| crystal | space group | system | method | remark | result |
|---|---|---|---|---|---|
| Sr₂RuNbO₆ | P4/mmm, No. 123 | - | SevenNet-0 (machine-learned potential) | without LO-TO splitting | highest optical phonon frequency at Γ 646 1/cm |
| CsRbOs₄O₁₂ | I4̄m2, No. 119 | - | MACE-MPA-0 (machine-learned potential) | doubtful | C44 70.56 GPa; Poisson's ratio from the Hill-averaged bulk and shear moduli 0.285; longitudinal sound velocity vl (polycrystalline) 5.206 km/s; transverse sound velocity vt of the polycrystalline aggregate 2.856 km/s; Debye temperature from elastic wave velocities 384.1 K |
| K₂ClBr | R3̄m, No. 166 | +2.25% biaxial strain in the (0001) plane | HSE06@PBE | - | calculated Eg (direct) 5.815 eV |
| LiPd₂Sn | Fm3̄m, No. 225 | - | LDA | - | enthalpy of formation -0.65 eV/atom |
| MnFe₃ | C2/m, No. 12 | - | PET-OMat-S (machine-learned potential) | doubtful | mean atomic volume 10.7 Å3/atom |
| L12 TaIr₃ | - | - | LDA | - | enthalpy of formation -0.68 eV/atom |
| Ti4CN3 | C2/m | +0.8% uniaxial strain along [100] | GFN1-xTB (tight binding) | - | energy relative to the unstrained structure 0.601 meV per atom; axial stress under uniaxial loading (tensile positive) 2.344 GPa |
| Rb2BrI | P4/mmm | - | BLYP | - | enthalpy of formation -1.93 eV/atom |
| TaNb₂WC₂ | P3m1, No. 156 | P3m1 order with 30% unlike pairs | PBE | - | mass density 11.64 g cm⁻³; average nearest-neighbor distance 2.171 Å; a-axis lattice constant 3.115 Å; cell length c 19.52 Å |
| MoSeTe | P3m1, No. 156 | +1.5% shear strain between [11-20] and [0001] | LDA | - | energy relative to the unstrained structure 0.296 meV per atom; shear stress 0.281 GPa |
| ErNbO₄ | Cmmm, No. 65 | - | PBE0 | - | largest single-site spin moment (m_max) 2.953 μB |
| CuInSe₂ | R3m, No. 160 | - | PBE | - | near-Fermi-level density of states (DOS, window half-width ≈ 0.2 eV) 0.151 states/eV per atom; ⟨vF⟩ 2.864 10⁵ m/s |